Simulation summary

BiInO3 (Pnma)
functional: HSE06
calculated band gap: 3.69 eV

HfTi2PdN (P4/mmm)
functional: r2SCAN
calculated band gap: 0.00 eV

Ca2Pb3As3O12Cl (P6_3/m)
functional: HSE06
calculated band gap: 4.71 eV

In2RhSc6 (P-62m)
functional: r2SCAN
calculated band gap: 0.00 eV

PdBaF4 (I4/mcm)
functional: HSE06
calculated band gap: 3.78 eV

C11H10ClNO3 (P21)
functional: HSE06
calculated band gap: 3.68 eV

zinc-blende GeSi (F-43m)
functional: GW (G0W0@r2SCAN)
calculated band gap: 1.25 eV
experiment: Si0.5Ge0.5 (alloy, amorphous): optical gap 1.45 eV (film, hydrogenated a-Si,Ge:H, about 50 at.% Ge, glow discharge, Tauc plot)

Al8Cu4Ho (I4/mmm)
functional: r2SCAN
remark: 4f levels left out
calculated band gap: 0.00 eV

La2MnO6 (C2/c)
functional: HSE06
calculated band gap: 1.88 eV

Tl3Mn2GeCl9 (P-3m1)
functional: HSE06
calculated band gap: 3.71 eV

ScBi3Ba4O12 (Im-3m)
functional: HSE06
calculated band gap: 0.00 eV

Tl3Nd3NpS8 (R-3m)
functional: HSE06
remark: 4f levels left out
calculated band gap: 1.80 eV

EuMgH4 (Cmc21)
functional: HSE06
calculated band gap: 1.55 eV

CrYO4 (I4_1/a)
functional: HSE06
calculated band gap: 2.19 eV

Y4EuS5 (R-3m)
functional: HSE06
calculated band gap: 0.00 eV

Rb3UTe4 (P2/c)
functional: HSE06
calculated band gap: 1.28 eV